DFT results

Q: What does r2SCAN+rVV10//rev-vdW-DF2 give for Rh(hfac)(CO)2 adsorbed on Rh(211) precovered with 5.6 CO per nm² (1.78 nm² cell, hfac: hexafluoroacetylacetonate) (remark: the same calculation in rev-vdW-DF2 missed its lab check on clean surfaces; the slab's lower magnetic state isn't used; it binds differently on the clean surface)?
A: The ΔΔE_ads vs. clean surface (positive = weaker binding) is 1.34 eV.

Q: What does rev-vdW-DF2 give for a chemisorbed H atom on cyclopentadienyl-modified Ir(211) (2.2 ligands/nm²) (slab cell with a surface area of 1.82 nm²) (remark: this method missed its lab check on clean surfaces; the clean surface's cell may differ in width)?
A: The ΔΔE_ads vs. clean surface (positive = weaker binding) is 0.19 eV.